Computed values

Task: estimate the r²SCAN ΔSCF result for an In atom (neighbours O at 2.10, 2.11, 2.20 and 2.21 Å; H at 1.83 Å; nearest metal Zn at 3.18 Å; 1.83 Å from the defect) at two interstitial H from a split H2 (charge 0; as one H on metal and a hydroxyl; the metals nearest to either H are In at 1.8 Å, Zn at 2.3 Å, Zn at 2.4 Å, In at 2.8 Å and In at 2.8 Å) in amorphous InZnO_x (In/Zn = 5/1) (remark: not checked against measurements; a learned potential made the glass).
Answer: ΔE<sub>B</sub>(In 3d) with respect to the pristine-film In average -0.38 eV

Task: estimate the HSE06 ΔSCF on r²SCAN geometries result for an In atom (with a share of the trapped electrons; neighbours O at 2.18, 2.18 and 2.24 Å; nearest metal Zn at 2.56 Å; 1.91 Å from the defect) at an O vacancy holding one H (charge -1; as H on metal; the missing O was bonded to 2 In and 2 Zn; nearest metals Zn at 1.9 Å, In at 1.9 Å, Zn at 2.4 Å, In at 2.6 Å and Zn at 3.0 Å) in amorphous In-Zn oxide (In:Zn = 1:2) (remark: not checked against measurements; a learned potential made the glass; it may ionize in a larger cell; metals trap two of the electrons, and in HSE06 such forms are almost never as stable as charge +1; without the cell's charged background, about 0.2 eV higher per unit of positive charge).
Answer: ΔE<sub>B</sub>(In 3d) with respect to the pristine-film In average -0.49 eV

Task: estimate the LAK ΔSCF on r²SCAN geometries result for a metal with a share of the trapped electrons at an O vacancy (charge 0) in amorphous In2O3 (remark: not checked against measurements; a learned potential made the glass; most sites may ionize in a larger cell; some sites aren't minima in HSE06; some sites include a lasting rearrangement of the glass).
Answer: mean In 3d core-level binding-energy shift over the 11 sites bonded to 5 O (relative to the In mean in the defect-free film) -0.30 eV

Q: What does HSE06 ΔSCF on r²SCAN geometries give for an In atom (neighbours O at 2.07, 2.10, 2.12, 2.30 and 2.32 Å; nearest metal In at 3.18 Å; 1.93 Å from the defect) at an O vacancy (charge +2; the missing O was bonded to 2 In and 1 Ga; nearest metals In at 1.9 Å, In at 2.3 Å, Ga at 2.6 Å, Ga at 3.1 Å and In at 3.2 Å) in amorphous In-Ga oxide (In:Ga = 1:1) (remark: not checked against measurements; a learned potential made the glass; without the cell's charged background, about 0.2 eV higher per unit of positive charge)?
A: The ΔE<sub>B</sub>(In 3d) with respect to the pristine-film In average is 0.46 eV.

Q: What does HSE06 ΔSCF on r²SCAN geometries give for an In atom (neighbours O at 2.09, 2.10, 2.11, 2.17 and 2.48 Å; H at 1.87 Å; nearest metal Zn at 3.21 Å; 1.87 Å from the defect) at an O vacancy holding two H (charge 0; as two H on metals; the missing O was bonded to 3 In and 1 Zn; nearest metals In at 2.0 Å, In at 2.1 Å, In at 2.4 Å, Zn at 2.7 Å and In at 3.3 Å) in amorphous In-Zn oxide (In:Zn = 2:1) (remark: not checked against measurements; a learned potential made the glass)?
A: The ΔE<sub>B</sub>(In 3d) with respect to the pristine-film In average is -0.57 eV.

Task: estimate the LAK ΔSCF on r²SCAN geometries result for an In atom (with a share of the trapped electrons; neighbours O at 2.01, 2.15, 2.17 and 2.36 Å; nearest metal Ga at 2.63 Å; 1.63 Å from the defect) at an O vacancy with one H 4.0 Å away (charge -1; as H on metal; the missing O was bonded to 2 In and 2 Zn; the metals nearest to the vacant site are Ga at 1.6 Å, In at 1.6 Å, Zn at 2.1 Å, Ga at 3.2 Å and Zn at 3.4 Å) in amorphous mixed oxide of indium, gallium and zinc in the atomic proportions 3:1:1 (remark: not checked against measurements; a learned potential made the glass; it may ionize in a larger cell; metals trap two of the electrons, and in HSE06 such forms are almost never as stable as charge +1; without the cell's charged background, about 0.2 eV higher per unit of positive charge).
Answer: ΔE<sub>B</sub>(In 3d) with respect to the pristine-film In average -0.84 eV

Task: estimate the r²SCAN ΔSCF result for an In atom (with a share of the trapped electrons; neighbours O at 2.14, 2.18 and 2.33 Å; nearest metal Zn at 2.70 Å; 1.86 Å from the defect) at an O vacancy holding one H (charge -1; as H on metal; the missing O was bonded to 1 In, 1 Ga and 1 Zn; nearest metals Zn at 1.7 Å, In at 1.9 Å, Ga at 2.3 Å, Ga at 2.6 Å and Ga at 3.1 Å) in amorphous InGaZnO4 (remark: not checked against measurements; a learned potential made the glass; it may ionize in a larger cell; metals trap two of the electrons, and in HSE06 such forms are almost never as stable as charge +1; without the cell's charged background, about 0.2 eV higher per unit of positive charge).
Answer: ΔE<sub>B</sub>(In 3d) with respect to the pristine-film In average -0.79 eV

Q: What does r²SCAN ΔSCF on HSE06 geometries give for an In atom (bonded to 4 O at 2.03 to 2.17 Å; 3.7 Å from the defect's centre; 0.5 Å into the amorphous InGaZnO4 from the interface) at an O vacancy with added N (charge +5; 3.5 Å into the amorphous InGaZnO4 from the interface) in a stack of amorphous InGaZnO<sub>4</sub> capped with amorphous Al<sub>2</sub>O<sub>3</sub> (remark: atoms' shifts narrowly missed their lab check; one small model of the interface; includes a wider rearrangement of the stack; an unsure alignment; atoms move off their sites; the defect has rebonded away from its first site; a final state kept from drawing electrons into an empty level)?
A: The ΔBE(In 3d) vs. the interior mean of defect-free amorphous InGaZnO<sub>4</sub> is 1.68 eV.